Ga8BiAs7 (F-43m, #216); r²SCAN; net magnetic moment μ: 0.0 μB/atom
CsPrTeCl2 (Pnma, #62); r2SCAN+rVV10 (remark: 4f moments left out); net magnetic moment μ: 0.0 μB/atom
Y3Ga3Ir2O12 (Ia-3d, #230); r²SCAN; net magnetic moment μ: 0.0 μB/atom
YNi4Zn (P-6m2); r²SCAN (remark: the magnetic order is undecided); net magnetic moment μ: 0.0 μB/atom
NaGaSe2 (I-4m2, #119); r2SCAN+rVV10; net magnetic moment μ: 0.0 μB/atom
SrZn12 (Fm-3c, #226); r²SCAN; net magnetic moment μ: 0.0 μB/atom
WIr8Hg (I4/mmm, #139); r²SCAN; net magnetic moment μ: 0.0 μB/atom
lithiotantite (LiTa3O8); HSE; net magnetic moment μ: 0.0 μB/atom
Ca4(CN2)N2 (Pnma, #62); r2SCAN+rVV10; net magnetic moment μ: 0.0 μB/atom
RbSbO2 (P3121, #152); r²SCAN; net magnetic moment μ: 0.0 μB/atom
KHf2TiN4 (R-3m, #166); r²SCAN; net magnetic moment μ: 0.0 μB/atom
Sc15Zr21B4C36 (P4mm, #99); r²SCAN; net magnetic moment μ: 0.0 μB/atom
Sc4Se4S (I4/m); r²SCAN; net magnetic moment μ: 0.0 μB/atom
Hf2CuSi2PSe (P4/nmm, #129); r2SCAN+rVV10; net magnetic moment μ: 0.0 μB/atom
NaSr2Y2Os6Si6 (I4/mmm); r²SCAN; net magnetic moment μ: 0.0 μB/atom
actinium sesquioxide (P-3m1, #164); HSE; net magnetic moment μ: 0.0 μB/atom